1. Mo(110)-(2×1)-O (θ = 1/2, 3-fold hollow sites), surface Mo atom (bonded to O and 10 Mo, and to N of the adsorbate; 1.1 Å below the adsorbate-free surface's top heavy atom) beside intact adsorbed imidazole, at a coverage of 0.89/nm²: r2SCAN+rVV10 (remark: at best metastable, as a reacted form is lower) bonded Mo–O distance 2.05 Å, Mo-Mo bond length (min) 2.58 Å, longest Mo-Mo bond distance 3.18 Å, molybdenum–nitrogen bond distance to the adsorbate 2.50 Å